First-principles data

Within PBE0-D3(BJ)//ωB97X-D3(BJ), the gas-phase dissociative ionization e⁻ + TiCp(NH2)3 → Ti(NH2)3 + Cp⁺ + 2 e⁻ (remark: not checked against measurements) is found to have a reaction threshold energy from thermochemistry at 0 K of 11.45 eV.

An O atom (bonded to 4 In at 2.16 to 2.35 Å) in amorphous In-Zn oxide (In:Zn = 1:1) (defect-free, quenched sample 4) was studied in HSE06 on r2SCAN geometries (remark: such values missed their lab check; a learned potential made the glass), where its C_Q(¹⁷O) equals 1.87 MHz.